Simulation summary

monoclinic HfO2 in P21/c, Tc on Hf's site, charge +2, spin 1/2, about C1 symmetry, nucleus: O with 1 Tc at 1.99 Å and 3 Hf at 2.21 to 2.33 Å, 1.99 Å from the atom with the most spin | r2SCAN on HSE06 geometries (remark: in a test radical the isotropic part was over 25% off the all-electron value) | ¹⁷O isotropic hyperfine coupling constant -3.37 MHz | electron–nuclear dipolar coupling constant T for ¹⁷O (A∥ = A_iso + 2T) -5.85 MHz
monoclinic ZrO2 in P21/c, Hf on Zr's site next to interstitial O, charge +1, spin 1/2, about C1 symmetry, nucleus: O with 3 Zr at 2.07 to 2.15 Å and 1 O at 2.23 Å, 2.23 Å from the atom with the most spin | PBEsol on HSE06 geometries (remark: this charge is never the stable one) | ¹⁷O isotropic hyperfine coupling constant -20.0 MHz | electron–nuclear dipolar coupling constant T for ¹⁷O (A∥ = A_iso + 2T) -30.1 MHz | quadrupolar coupling constant χ of oxygen-17 -2.14 MHz | site spin magnetisation (Voronoi-cell integration) 0.191 electrons
alpha-Al₂O₃ in R3̄c, Hf_Al-Cl_O pair, charge +1, spin 1/2, about C1 symmetry, nucleus: O with 3 Al at 1.85 to 2.05 Å and 1 Hf at 2.18 Å, 2.18 Å from the atom with the most spin | PBEsol on HSE06 geometries | ¹⁷O isotropic hyperfine coupling constant -4.55 MHz | electron–nuclear dipolar coupling constant T for ¹⁷O (A∥ = A_iso + 2T) -3.80 MHz | quadrupolar coupling constant χ of oxygen-17 2.12 MHz | site spin magnetisation (Voronoi-cell integration) 0.045 electrons
alpha-quartz SiO₂ in P3₂21, Kᵢ defect, charge 0, spin 1/2, about C1 symmetry, nucleus: O with 2 Si at 1.60 to 1.61 Å, 3.59 Å from the atom with the most spin, mean of 2 alike | PBEsol on HSE06 geometries (remark: this charge is never the stable one) | ¹⁷O isotropic hyperfine coupling constant -17.9 MHz | electron–nuclear dipolar coupling constant T for ¹⁷O (A∥ = A_iso + 2T) -1.04 MHz | quadrupolar coupling constant χ of oxygen-17 -5.24 MHz | site spin magnetisation (Voronoi-cell integration) 0.032 electrons
HfZrO4 in Pc, Sc on Hf's site, polar orthorhombic phase, Hf and Zr in alternate (001) planes, charge 0, spin 1/2, about C1 symmetry, nucleus: O with 1 Sc at 2.16 Å, 1 Hf at 2.25 Å and 1 Zr at 2.27 Å, with the most spin | PBEsol on HSE06 geometries (remark: a lower, rearranged state exists) | ¹⁷O isotropic hyperfine coupling constant -21.6 MHz | electron–nuclear dipolar coupling constant T for ¹⁷O (A∥ = A_iso + 2T) -80.8 MHz | quadrupolar coupling constant χ of oxygen-17 -8.28 MHz | site spin magnetisation (Voronoi-cell integration) 0.548 electrons
periclase (MgO), V_Mg-Ti_Mg pair, charge -2, spin 1, about C2v symmetry, nucleus: O with 5 Mg at 2.02 to 2.11 Å and 1 Ti at 2.20 Å, 2.2 Å from the atom with the most spin, mean of 2 alike | r2SCAN on HSE06 geometries (remark: in a test radical the isotropic part was over 25% off the all-electron value) | ¹⁷O isotropic hyperfine coupling constant -2.35 MHz | electron–nuclear dipolar coupling constant T for ¹⁷O (A∥ = A_iso + 2T) 1.55 MHz
beta-Ga₂O₃ in C2/m, Se_O defect, charge +3, spin 1/2, on the O site with 3 Ga at a mean 1.91 Å, about C1 symmetry, nucleus: O with 3 Ga at 1.81 to 1.94 Å, 2.98 Å from the atom with the most spin | hybrid DFT (HSE06) (remark: this charge is never the stable one) | ¹⁷O isotropic hyperfine coupling constant -9.36 MHz | electron–nuclear dipolar coupling constant T for ¹⁷O (A∥ = A_iso + 2T) -5.79 MHz | quadrupolar coupling constant χ of oxygen-17 6.47 MHz | η 0.30 | site spin magnetisation (Voronoi-cell integration) 0.035 electrons | s-orbital spin population in the atom's PAW sphere 0.001 electrons